First-principles data

- ZrSn₄S₄Se₆ [P3m1, no. 156]: PET-OMat-S+D3(BJ) (machine-learned potential) (remark: without LO-TO splitting) highest phonon wavenumber at q = 0 (without LO–TO splitting) 327 cm-1
- Sc₄PtNi₂Al [R3̄m, no. 166], -0.5% isotropic strain within the (0001) plane: DFT (r2SCAN) lattice strain perpendicular to the (0001) planes 0.475 %
- RbKMgSnTe4 [I222]: hybrid DFT (HSE06) mean atomic volume 36.2 Å^3/atom
- Fe₂Pd₃Ni₃ [Pm, no. 6], (001) biaxial strain, ε∥ = +1.5%, ε⊥ = 0: LAK net spin moment 1.18 μB/atom
- Zr₂GeC MAX phase: DFT (PBEsol) mean atomic volume 16.1 Å^3/atom
- Ta2Mo4C3 [C2/m], -0.8% biaxial strain in the (001) plane: DFT (PBEsol) electronic DOS in a window of about ±0.2 eV centered on the Fermi energy 0.427 states/eV per atom, E(ε) − E(0) 2.696 meV atom⁻¹, avg. in-plane stress (+ = tension) -3.962 GPa
- NbIr₂ [P6/mmm, no. 191]: BLYP (remark: without LO-TO splitting) highest phonon wavenumber at q = 0 (without LO–TO splitting) 179 cm-1
- Pb3CdS2Se2 [R3m], -2.25% biaxial strain in the (11-20) plane, other dimensions held: PET-OMAD-S (machine-learned potential) E(ε) − E(0) 10.56 meV atom⁻¹, avg. in-plane stress (+ = tension) -3.137 GPa
- Zr₃TiSb₄ [P3̄m1, no. 164]: DFT (PBEsol) electronic DOS in a window of about ±0.4 eV centered on the Fermi energy 0.541 states/eV per atom, highest zone-center phonon frequency of the computed cell 257.4 cm-1, E − E(P3m1 ordering) 2.776 meV atom⁻¹
- MoFe₈ [I4/mmm, no. 139]: PET-OMat-S (machine-learned potential) lowest optical-branch frequency at the BZ center (negative for an imaginary mode) 109.4 cm-1
- LaNiO₃ [R3̄c, no. 167], +2.4% [11̄00] uniaxial strain: DFT (r2SCAN) E(ε) − E(0) 2.786 meV atom⁻¹, uniaxial stress (tension positive) 4.251 GPa
- LiTcO₄ [Cmcm, no. 63]: r2SCANh calculated VBM–CBM gap 4.50 eV
- ScNbN₂ [P6₃/mmc, no. 194]: DFT (PBEsol) mean atomic volume 10.6 Å^3/atom
- AuSnBi [F4̄3m, no. 216]: rVV10 electronic DOS in a window of about ±0.2 eV centered on the Fermi energy 0.442 states/eV per atom, average Fermi velocity 7.217 10⁵ m/s, Hill shear modulus 9.83 GPa, isotropic Young's modulus in the Voigt–Reuss–Hill (VRH) scheme 27.98 GPa, total-energy difference E − E_I4mm -43.60 meV atom⁻¹, Poisson's ratio (Voigt–Reuss–Hill average) 0.422
- InBAsSb [P4/mmm, no. 123]: hybrid DFT (HSE06) mean atomic volume 20.4 Å^3/atom
- CrTi₂Te₄ [C2/m, no. 12], ferromagnetic alignment: DFT (r2SCAN) (remark: doubtful) mean atomic volume 25.3 Å^3/atom